Calculated properties

amorphous SiO2 with 4.1 Si-CH3 per nm², reaction Mo(CO)6 → Mo(CO)5* + CO, 1.45 nm² cell | r²SCAN+rVV10 (remark: one patch of a glass that a learned potential made; the slab may have a lower form) | Mo–O separation at the saddle point for the bond that forms: 2.89 Å | Mo–C separation at the saddle point for the bond that breaks: 3.12 Å | lower bound on the imaginary frequency of the transition state: 86 cm-1 | zero-point vibrational energy (ZPVE) correction to the transition-state energy vs separated reactants: -0.03 eV
amorphous HfO2 with 6.7 OH/nm², reaction Mo(CO)6 → Mo(CO)5* + CO, 1.19 nm² periodic slab model | r²SCAN+rVV10 (remark: one patch of a glass that a learned potential made) | Mo–O separation at the saddle point for the bond that forms: 2.86 Å | Mo–C separation at the saddle point for the bond that breaks: 2.66 Å | lower bound on the imaginary frequency of the transition state: 140 cm-1 | zero-point vibrational energy (ZPVE) correction to the transition-state energy vs separated reactants: -0.01 eV